optB88-vdW//rev-vdW-DF2 predicts that the loss of one F atom from adsorbed HfHNF to the Hf/N-terminated HfN(100) surface, leaving HfHN* and F* (remark: this method puts whole depositions too far uphill) has a reaction energy (each species adsorbed separately) of 0.47 eV.
r2SCAN+rVV10//rev-vdW-DF2 gives CH3* → CH2* + H* on the Si-terminated Mo5Si3(110) surface (remark: not checked against measurements) a reaction energy (each species adsorbed separately) of -0.08 eV.
r2SCAN+rVV10 gives the reaction AsH2* + H* → AsH* + H2(g) (elimination from an adsorbed fragment; the group's H leaves with the other site's H, and its As atom bonds to that site) at two bonded surface atoms (In-AsH2 and P-H) on otherwise bare InP(110) (1.47 nm² supercell) (remark: not checked against measurements; the surface rearranged as it relaxed) a reaction energy (to the separated products) of 0.98 eV, a reaction energy (to the adsorbed products, before desorption) of 0.94 eV and a desorption energy of the gaseous product of 0.04 eV.
rev-vdW-DF2 gives the reaction Al(N(CH3)2)Cl2* → Al(N(CH3)2)Cl* + Cl* on Al/Cu-terminated θ-CuAl2(101) (remark: this method puts whole depositions too far uphill) a reaction energy (each species adsorbed separately) of 0.15 eV.
r2SCAN on r2SCAN+rVV10 geometries predicts that the reaction Si-O + HCl → Si-Cl + H-O of one molecule with one Si-O bond in amorphous Si4O5N2 (at one 1.63 Å bond picked for a low transition state, with the attacked Si bonded to 3 O and 1 N, and the leaving O to 2 Si at an angle of 131° to the bond) (remark: the same calculation in r2SCAN+rVV10 missed its lab check on reaction energies; a learned potential made the glass; the attacked bond doesn't fully break) has a reaction energy (from the free gas and the empty glass, negative if favourable) of 0.70 eV.
r2SCAN+rVV10 predicts that the reaction CH3* + H* → CH2* + H2(g) (elimination from an adsorbed fragment; the group's H leaves with the other site's H) at the two atoms of one dimer (Si-CH3 and Si-H) on otherwise H-covered 3C-SiC(001)-2×1 (1.52 nm² cell) (remark: not checked against measurements; a structure isn't fully relaxed; its electronic state is in doubt) has a reaction energy (to the separated products) of 3.31 eV and a desorption energy of the gaseous product of 0.01 eV.
rev-vdW-DF2 gives the surface reaction C2H4* + O* ⟶ CH2CH* + OH* on the Rh(100) slab (remark: not checked against measurements) a reaction energy (each species adsorbed separately) of -0.23 eV.
r2SCAN+rVV10 gives the reaction SiH3* → SiH2* + H* (decomposition of an adsorbed fragment; the group's H moves to a surface Si atom that is three or more bonds from its site) at the two atoms of one dimer (Si-SiH3 and Si-H) on otherwise clean Si(001)-2×1, with one Ge atom just under the site (2.36 nm² cell) (remark: not checked against measurements; a bare dimer is flat rather than buckled in some state) a reaction energy of 0.50 eV and a reaction energy (to the product, at the best site found) of -0.96 eV.